| Formula | Space group | System | Method | Remark | Result |
|---|---|---|---|---|---|
| orthorhombic MnMo$_2$B$_4$ | Immm, #71 | hydrogen interstitial | r2SCAN | - | binding energy of one added H atom -1.36 eV; volume that one added H atom takes up 2.8 Å³; change of the cell's net moment with one H atom added 0.30 μB |
| hexagonal TiMgO$_2$(10$\bar{1}$2) surface | P6$_3$/mmc, #194 | - | r2SCAN | may be polar | surface energy 1.77 J/m2 |
| SrHI | P4/nmm | - | r2SCAN | - | magnetic moment 0.00 μB/atom |
| cubic Th$_3$PoO$_8$ | Pm$\bar{3}$m, #221 | - | r2SCAN | - | volume 14.4 Å³/atom |
| BaIr6B2 | P4/mmm | (001) surface, another cut | PBE | - | surface energy 1.11 J/m2 |
| GaSb grown in a hydrogen ambient (10^−1 bar, 700 °C, anion share 0.58) with Zn at a doping level of 10^20.25 cm⁻³ and given a post-growth anneal at 450 °C | - | - | VASP (PBEsol with hybrid band edges) | - | log10 of the holes per cm³ 20.25; log10 of the solubility per cm³ 20.36; supersaturation -0.0682 eV |
| WZ-Al$_3$GaN$_4$ layer (thickness d = 20 µm, doping N = 4 × 10¹⁵ cm⁻³) | - | - | PBE bands corrected to HSE06 with PBE electron-phonon scattering, in an energy-diffusion equation | - | field at which electrons ionise 10⁴ times per cm 6.00 MV/cm |
| CsBeBN2 | Fmmm | (001) surface | r2SCAN+rVV10 | - | ionization potential 1.17 eV |
| H\|Si1Ge1\|H at −3% strain with 25×10¹² electrons per cm² | - | - | r2SCAN | - | gate voltage 3.38 V; capacitance-equivalent thickness 1.60 nm |
| NaTlF4 | I41/amd | - | r2SCAN | - | formation energy -2.39 eV/atom |
| MoS2: monolayer MoS2 with 1 Mo, 1 O and 2 H added, structure 456309 | - | - | Our DFT code (PBEsol) | - | energy from the start 0.92 eV |
| ZnSb2O4 | P42/mbc | - | r2SCAN+D4 | - | density 5.79 g/cm³; energy above competing phases -11 meV/atom |